Calculated properties

With r²SCAN, we obtain for the 193Ir Mössbauer effect in Ge4IrLa2Ru (space group Amm2) an Ir Mössbauer ΔE_Q of -0.73 mm/s, an electric field gradient V_zz at Ir of -4.73 ×10²¹ V/m² and an electric field gradient asymmetry η at the iridium nucleus of 0.06.
Calculations on Pt3CuAu2 (space group P-3m1) with r²SCAN yield a magnitude of the Au quadrupole coupling constant of 8.14 MHz and a highest pure quadrupole resonance frequency of gold of 4.07 MHz.